Calculated properties

Calculations on a 2D sheet of ordered SnSe1.5Te0.5 [Pm, monoclinic] (2 layers thick) with r2SCAN+D3(BJ)-ATM+SOC (remark: doubtful) yield an electron affinity (EA) of 5.64 eV.

With rev-vdW-DF2, we obtain for a 2D sheet of BiSbS3 [C2/m, monoclinic] (1L nanosheet) an electron affinity (EA) of 5.12 eV.

Calculations on In2GeTe6(1 0 0) surface [C2/c, monoclinic] (12.4 Å slab) with vdW-DF2 yield an electron affinity (EA) of 4.82 eV.

Calculations on a sheet of Ca2HgBr6 [C2/m] (1 layer) with HSE06+D3(BJ) yield an electron affinity (EA) of 4.41 eV.

Calculations on Cs2ZnSnTe4(1 0 0) surface [I-42m, tetragonal] (4.5 Å slab) with DFT-LDA yield an electron affinity (EA) of 3.80 eV.

Calculations on vacancy-ordered double perovskite Cs2TeBr6(1 1 1) surface (12.6 Å slab) with HSE06 hybrid DFT yield an electron affinity (EA) of 3.47 eV.

With HSE06 hybrid DFT, we obtain for Sr2UCu2S5(0 1 0) surface [C2/m, monoclinic] (5.9 Å slab) (remark: doubtful) an electron affinity (EA) of 3.22 eV.

Calculations on a 2D sheet of InGeS3 [P-31m, trigonal] (2 layers thick) with HISS yield an electron affinity (EA) of 4.32 eV.

With r2SCAN meta-GGA, we obtain for SrAu2SnS4(0 1 0) surface [I222, orthorhombic] (19.0 Å slab) an electron affinity (EA) of 4.08 eV.

With HISS, we obtain for Sc2CrH6(1 1 1) surface [Fm-3m, cubic] (15.0 Å slab) an electron affinity (EA) of 1.80 eV.

Calculations on a 2D sheet of ordered Ga0.5Al0.5Se with N12 (remark: doubtful) yield an electron affinity (EA) of 3.14 eV.

Calculations on scheelite-type LuVO4(1 0 1) surface (9.0 Å slab) with DFT (PBEsol) yield an electron affinity (EA) of 3.31 eV.

Calculations on a 2D sheet of At with r2SCAN meta-GGA yield an electron affinity (EA) of 5.11 eV.

Calculations on the Te_Br defect in a sheet of NbS2Br2 (site fraction 1/12) with DFT (PBEsol) yield an electron affinity (EA) of 5.06 eV.

Calculations on the Zr_Sc defect in a sheet of ScOBr (site fraction 1/8) with HSE06 hybrid DFT (remark: doubtful) yield an electron affinity (EA) of 3.16 eV.

Calculations on the (11-20) surface of MgCd2STe2 [P3m1] (8.8 Å film) with HSE06 hybrid DFT yield an electron affinity (EA) of 3.66 eV.

Calculations on Cd2CuP2O8(0 0 1) surface [P-1, triclinic] (6.5 Å slab) with HSE06 hybrid DFT yield an electron affinity (EA) of 4.08 eV.

Calculations on the (010) surface of InBiO4 [Cmmm] (10.6 Å film) with v2-sregTM yield an electron affinity (EA) of 7.12 eV.

With EV93, we obtain for ordered Ga0.5Al0.5N(1 0 0) surface [Pna21, orthorhombic] (8.2 Å slab) an electron affinity (EA) of 2.85 eV.

With r2SCAN+D3(BJ)-ATM, we obtain for the (010) surface of Cd2HgTe3 [Imm2] (13.8 Å film) an electron affinity (EA) of 4.10 eV.

With HSE06 hybrid DFT, we obtain for BiAlTe3(1 1 0) surface [P21/m, monoclinic] (11.1 Å slab) an electron affinity (EA) of 4.11 eV.

Calculations on a sheet of Na2HfI6 [R-3] (3 layers) with DFT-LDA yield an electron affinity (EA) of 4.39 eV.

Calculations on Na2AgAuTe2(11-20) surface [P-6m2, hexagonal] (9.3 Å slab) with DFT (PBEsol) yield an electron affinity (EA) of 3.29 eV.

Calculations on the (100) surface of Na2CdTiO4 [I-4] (12.7 Å film) with r2SCAN meta-GGA yield an electron affinity (EA) of 3.26 eV.

With HSE03, we obtain for the (100) surface of CsK2AsO4 [I-42m] (15.9 Å film) an electron affinity (EA) of 1.75 eV.

Calculations on the (100) surface of SrCaHgP2 [Cmc21] (8.5 Å film) with vdW-DF3-opt1 yield an electron affinity (EA) of 3.44 eV.

With DFT (PBEsol), we obtain for Ba3Se2Po(10-10) surface [P-3m1, trigonal] (4.1 Å slab) an electron affinity (EA) of 2.40 eV.

Calculations on the (100) surface of Y3Sc2InN6 [C2/m] (5.0 Å film) with HSE06 hybrid DFT yield an electron affinity (EA) of 2.89 eV.

Calculations on a 2D sheet of HfSSe [C2/m, monoclinic] (1L nanosheet) with DFT-LDA yield an electron affinity (EA) of 5.39 eV.

With BLYP, we obtain for Al3PAs2(1 0 0) surface [I-4m2, tetragonal] (6.0 Å slab) an electron affinity (EA) of 4.54 eV.

Calculations on Mg2CdS2Se(1 0 0) surface [Cmc21, orthorhombic] (12.3 Å slab) with r2SCAN meta-GGA yield an electron affinity (EA) of 3.31 eV.

Calculations on a 2D sheet of TiMo2S5Se with DFT (PBEsol) (remark: doubtful) yield an electron affinity (EA) of 5.87 eV.